Compound & Space group & System & Method & Result & measured \\
\hline
WC-type NbN & - & - & r2SCAN & length of lattice vector a 2.953 Å; unit-cell edge length c 2.876 Å & a = 2.95, c = 2.772 Å (WC type, N-deficient, NbN0.80-NbN0.90) \\
InSn11O6F6Br6 & P1 & - & PBEsol & length of lattice vector a 7.990 Å; cell length b 8.831 Å; unit-cell edge length c 8.832 Å & - \\
Y3NiIn2Ga3 & P31m & Cd substituting for Ga, 1 in 9 & r2SCAN & length of lattice vector a 7.153 Å; unit-cell edge length c 4.341 Å; average nearest-neighbor distance at the 6-coordinate dopant site 2.840 Å; volume change per atom 0.908 % & - \\
Rb$_{3}$WO$_{3}$F$_{3}$ & #146 & - & HSE06 & length of lattice vector a 6.507 Å; unit-cell edge length c 15.95 Å & - \\
Sr3Hf2O7 & Ccce & P substituting for O (site 2 of 3), 1 in 14 & r2SCAN & length of lattice vector a 5.762 Å; cell length b 22.10 Å; unit-cell edge length c 5.758 Å; average distance from the dopant atom to the nearest neighboring atom 2.603 Å; volume change per atom 4.972 % & - \\
V$_{2}$CuAl & #123 & substitutional Ag impurity at the Cu site, sublattice concentration 1/8 & r2SCAN & length of lattice vector a 3.559 Å; unit-cell edge length c 4.184 Å; average nearest-neighbor distance at the 12-coordinate dopant site 2.715 Å; volume change per atom 1.380 % & - \\
Ge6SiC & R3m & - & r2SCAN & length of lattice vector a 3.821 Å; unit-cell edge length c 37.41 Å; crystal density 5.011 g/cm3; average nearest-neighbour interatomic distance 2.246 Å; minimum atomic pair distance r$_{min}$ 1.889 Å & - \\
CaLa3Pt2 & Pmc21 & - & r2SCAN & length of lattice vector a 4.997 Å; cell length b 9.152 Å; unit-cell edge length c 7.502 Å & - \\
2H-TaSe2 & P63/mmc & Zr substituting for Ta, 1 in 8 & rVV10 & length of lattice vector a 3.522 Å; unit-cell edge length c 13.07 Å; average nearest-neighbor distance at the 6-coordinate dopant site 2.704 Å; volume change per atom 1.532 % & - \\
VRh$_{2}$Ga & #139 & substitutional Fe impurity at the Rh site, sublattice concentration 1/16 & r2SCAN & length of lattice vector a 3.959 Å; unit-cell edge length c 6.898 Å; average nearest-neighbor distance at the 12-coordinate dopant site 2.666 Å; volume change per atom -0.465 % & - \\
HfTi$_{5}$N$_{5}$ & #12 & substitutional Nb impurity at the Hf site, sublattice concentration 1/4 & r2SCAN & length of lattice vector a 9.563 Å; cell length b 4.309 Å; unit-cell edge length c 6.036 Å; average nearest-neighbor distance at the 6-coordinate dopant site 2.163 Å; volume change per atom -0.544 % & - \\
Ba$_{7}$Al$_{13}$ & #164 & - & PBEsol & length of lattice vector a 5.955 Å; unit-cell edge length c 16.98 Å & a = 6.06 Å (trigonal, listed as BaAl2, stoichiometry later revised to Ba7Al13) \\